DFT results

Compound; Space group; Theory; Result
TiV2Ga2; P4/mbm; r2SCAN; "mean Bader charge (Ti) 1.06 e; mean Bader charge (V) 0.62 e; mean Bader charge (Ga) -1.15 e"
C8H14INO2Si; P21; r2SCAN+rVV10; "mean Bader charge (N) -1.30 e; mean Bader charge (H) 0.07 e; mean Bader charge (Si) 2.95 e; mean Bader charge (C) 0.09 e; mean Bader charge (O) -1.28 e; mean Bader charge (I) -0.73 e"
K2Cr2O7; P-1; r2SCAN; "mean Bader charge (K) 0.90 e; mean Bader charge (Cr) 2.18 e; mean Bader charge (O) -0.88 e"
TaNbCSe2; P3m1; r2SCAN+rVV10; "mean Bader charge (Ta) 1.81 e; mean Bader charge (Nb) 1.64 e; mean Bader charge (C) -1.97 e; mean Bader charge (Se) -0.74 e"
La4Al3O10; I4/mmm; r2SCAN; "mean Bader charge (La) 2.00 e; mean Bader charge (Al) 2.59 e; mean Bader charge (O) -1.58 e"
Sr4ZnGa3; Imm2; r2SCAN; "mean Bader charge (Sr) 1.28 e; mean Bader charge (Zn) -1.11 e; mean Bader charge (Ga) -1.33 e"
Rb3CaCe2Se6; C2/m; r2SCAN+rVV10; "mean Bader charge (Rb) 0.79 e; mean Bader charge (Ca) 1.51 e; mean Bader charge (Ce) 1.87 e; mean Bader charge (Se) -1.27 e"
K3TeF; Pm-3m; r2SCAN+rVV10; "mean Bader charge (K) 0.80 e; mean Bader charge (Te) -1.52 e; mean Bader charge (F) -0.88 e"
Lu2O2Se; P63/mmc; r2SCAN; "mean Bader charge (Lu) 2.10 e; mean Bader charge (O) -1.43 e; mean Bader charge (Se) -1.35 e"
PbCo3(P2O7)2; P21/c; r2SCAN+U; "mean Bader charge (Pb) 1.57 e; mean Bader charge (Co) 1.49 e; mean Bader charge (P) 3.87 e; mean Bader charge (O) -1.54 e"
Mn2Pd8Si; Immm; r2SCAN; "mean Bader charge (Mn) 0.94 e; mean Bader charge (Pd) -0.39 e; mean Bader charge (Si) 1.24 e"
PdBiSb; Pmn21; r2SCAN+rVV10; "mean Bader charge (Pd) -0.55 e; mean Bader charge (Bi) 0.33 e; mean Bader charge (Sb) 0.22 e"
BaCaPtSi3; Fmmm; r2SCAN; "mean Bader charge (Ba) 1.23 e; mean Bader charge (Ca) 1.47 e; mean Bader charge (Pt) -1.86 e; mean Bader charge (Si) -0.28 e"
La2AgAlS5; Cmc21; r2SCAN; "mean Bader charge (Ag) 0.44 e; mean Bader charge (La) 1.93 e; mean Bader charge (Al) 2.33 e; mean Bader charge (S) -1.33 e"
Y2ScIn2; P4/mbm; r2SCAN; "mean Bader charge (Y) 1.49 e; mean Bader charge (Sc) 1.04 e; mean Bader charge (In) -2.01 e"
Ca4YAu5; P4/mmm; r2SCAN; "mean Bader charge (Ca) 1.39 e; mean Bader charge (Y) 1.75 e; mean Bader charge (Au) -1.46 e"